CsCl-type quicklime / r²SCAN / electron density of states mass: 1.4 m_e / effective density of conduction states at 300 K: 4e+19 per cm³ / distance to the next conduction band: 0.00 eV / hole mass: 0.80 m_e / hole density of states mass: 2.3 m_e / effective density of valence states at 300 K: 8.9e+19 per cm³
Ta₃TeBr₄Cl₃ [No. 156] / r2SCAN+rVV10 / electron density of states mass: 4.7 m_e / effective density of conduction states at 300 K: 2.5e+20 per cm³ / distance to the next conduction band: 0.93 eV / hole mass: 9.0 m_e / hole density of states mass: 10 m_e / effective density of valence states at 300 K: 8.3e+20 per cm³
SbSCl [Pnma] / r2SCAN+rVV10 / electron density of states mass: 1.3 m_e / effective density of conduction states at 300 K: 3.8e+19 per cm³ / distance to the next conduction band: 0.18 eV / hole mass: 0.83 m_e / hole density of states mass: 1.3 m_e / effective density of valence states at 300 K: 3.7e+19 per cm³
cesium nickel ferrocyanide [No. 225] / r²SCAN / electron density of states mass: 8.8 m_e / effective density of conduction states at 300 K: 6.6e+20 per cm³ / distance to the next conduction band of its spin: 0.00 eV / distance to the conduction bottom of the other spin: 1.50 eV / hole mass: 4.3 m_e / hole density of states mass: 14 m_e